DFT results

C15 Au2Na, neutral Na vacancy (V_{Na}), 24-atom cell, Na-rich | PET-MAD-S 1.6 (machine-learned potential) | formation energy 1.45 eV
Hf3ZrO8 [I-42m], neutral Hf vacancy (site 2 of 2), 24-atom cell, from the pure elements | PBE | formation energy 16.13 eV
Sn2S3Te [R-3m], neutral H interstitial, 24-atom cell, from the pure elements | PBEsol | formation energy 0.11 eV
Sn2SSe [R-3m], neutral S vacancy, 28-atom cell, from the pure elements | PBEsol (remark: doubtful) | formation energy 1.91 eV
Hf3SSe4Te [P3m1], neutral antisite Se on the S sublattice (Se_{S}), 36-atom cell, from the pure elements | PBE (remark: doubtful: it includes the strain energy of another functional's geometry) | formation energy 0.45 eV
rutile ruthenium dioxide, neutral C at an interstitial site (C_{i}), 24-atom cell, Ru-rich | r2SCAN+rVV10 (remark: doubtful: it includes the strain energy of another functional's geometry) | formation energy 3.08 eV
Ni3AgCu2Sn2 [Cmmm], neutral Sn-on-Cu antisite (next to 8 Ni and 4 Sn), 32-atom cell, from the pure elements | PBE | formation energy 1.00 eV
Al4GaSb5 [Cm], neutral Ga self-interstitial (Ga_{i}), 30-atom cell, from the pure elements | LDA (remark: doubtful: it includes the strain energy of another functional's geometry) | formation energy 1.25 eV
TiHfZr2O8 [Immm], neutral antisite Hf on the Zr sublattice (Hf_{Zr}), 36-atom cell, from the pure elements | MACE-MPA-0 (machine-learned potential) | formation energy -0.74 eV
Fe2Se3O9 [P63/m], neutral H at an interstitial site (H_{i}), 28-atom cell, from the pure elements | WC (remark: not the ground state; doubtful: it includes the strain energy of another functional's geometry) | formation energy -0.93 eV
InGaAl2O6 [R3], neutral O vacancy (3-fold site), 40-atom cell, from the pure elements | PBEsol | formation energy 5.66 eV
Ga2InN3 [P63mc], neutral Ga vacancy (V_{Ga}) (site 1 of 2), 36-atom cell, from the pure elements | PBEsol | formation energy 7.42 eV
RbLi2CaSe4 [Cm], neutral Rb interstitial, 32-atom cell, from the pure elements | PBE (remark: doubtful: it includes the strain energy of another functional's geometry) | formation energy 1.31 eV
Pt2Ti2GeSi [R3m], neutral Pt vacancy (V_{Pt}) (next to 3 Ge, 1 Si and 4 Ti), 24-atom cell, from the pure elements | PBEsol | formation energy 3.20 eV
ZnCdMgTe3 [P3m1], neutral antisite Zn on the Cd sublattice (Zn_{Cd}), 24-atom cell, from the pure elements | r2SCAN | formation energy 0.02 eV
ZrSSe [P3m1], neutral antisite S on the Se sublattice (S_{Se}), 27-atom cell, from the pure elements | r2SCAN+D3(BJ) | formation energy -0.42 eV
NbTaTiC3 [I4mm], neutral Ti vacancy (V_{Ti}), 30-atom cell, from the pure elements | r2SCAN | formation energy 5.85 eV
Al2In3As5 [Cm], neutral As vacancy (V_{As}) (site 1 of 5), 30-atom cell, from the pure elements | MACE-MPA-0 (machine-learned potential) | formation energy 2.13 eV
SnGe4SeTe4 [Cm], neutral Ge vacancy (V_{Ge}) (site 4 of 4), 30-atom cell, from the pure elements | r2SCAN+rVV10 (remark: doubtful: it includes the strain energy of another functional's geometry) | formation energy 0.70 eV
tungsten trioxide [P4/nmm], neutral O vacancy (V_{O}) (next to 1 W), 32-atom cell, W-rich | r2SCAN | formation energy 1.24 eV
Mo2S3Se [Pmn21], neutral S vacancy (V_{S}) (site 2 of 3), 24-atom cell, from the pure elements | MACE-MPA-0+D3(BJ) (machine-learned potential) | formation energy 3.17 eV
Zr3Si3N8 [R3], neutral O at an interstitial site (O_{i}), 28-atom cell, from the pure elements | r2SCAN (remark: doubtful: it includes the strain energy of another functional's geometry) | formation energy -1.49 eV
Nb2TiCN2 [I4mm], neutral N self-interstitial (N_{i}), 30-atom cell, from the pure elements | PW91 (remark: doubtful: it includes the strain energy of another functional's geometry) | formation energy 3.47 eV
AlScCu2O4 [P2/m], neutral antisite Sc on the Cu sublattice (Sc_{Cu}) (6-fold site), 32-atom cell, from the pure elements | MACE-MPA-0 (machine-learned potential) | formation energy -2.68 eV